PBEsol predicts that rhombohedral MgB$_{2}$GeO$_{6}$ [R$\bar{3}$] ((11$\bar{2}$0) in-plane biaxial strain of +1.5%) has a static dielectric constant of 9.1.
r2SCAN predicts that Be3ZnSe4 [P-43m] has a static dielectric constant of 8.1.
r2SCAN predicts that orthorhombic Y$_{2}$GeO$_{5}$ [Cmc2$_{1}$] has a static dielectric constant of 13.5.
PBEsol+U+D3(BJ)-ATM gives tetragonal HgLi$_{2}$Br$_{4}$ [P$\bar{4}$2m] a static dielectric constant of 7.4.
r2SCAN gives rhombohedral ordered NaSn$_{0.5}$Ge$_{0.5}$Cl$_{3}$ [R3] (-0.5% [1$\bar{1}$00] uniaxial strain) a static dielectric constant of 5.3.
PBEsol gives CsLaTe2 [P63/mmc] a static dielectric constant of 12.6.
r2SCAN predicts that trigonal ordered Ga$_{0.625}$In$_{0.375}$N [P3m1] (remark: doubtful) has a static dielectric constant of 11.6.
PBEsol predicts that Ca5TeSe4 [Immm] (at 1.5 GPa) has a static dielectric constant of 12.0.
PBEsol gives monoclinic ordered Mg$_{0.25}$Cd$_{0.75}$Te$_{0.75}$S$_{0.25}$ [Cm] (remark: doubtful) a static dielectric constant of 10.5.
r2SCAN gives rhombohedral NbKO$_{3}$ [R$\bar{3}$] a static dielectric constant of 11.6. Experimentally, NbKO3 (perovskite, Amm2) has a static permittivity of 700 (298 K).
r2SCAN gives tetragonal MgB$_{2}$SiN$_{4}$ [I$\bar{4}$2m] a static dielectric constant of 11.2.
r2SCAN+D3(BJ)-ATM predicts that low-cristobalite AlPO4 [C2221] has a static dielectric constant of 3.9. Experiment gives AlPO4 (phase not stated) a static permittivity of 3 (microwave dielectric ceramic).
r2SCAN predicts that orthorhombic PtK$_{2}$S$_{2}$ [Immm] ((010) in-plane biaxial strain of +2%) has a static dielectric constant of 8.9.
LDA predicts that cubic HfCaF$_{6}$ [Fm$\bar{3}$m] has a static dielectric constant of 5.5.
r2SCAN predicts that monoclinic La$_{3}$KCs$_{2}$Te$_{6}$ [C2/m] has a static dielectric constant of 12.2.
PBEsol predicts that tetragonal BeMgGe$_{2}$As$_{4}$ [I$\bar{4}$] (remark: doubtful) has a static dielectric constant of 15.3.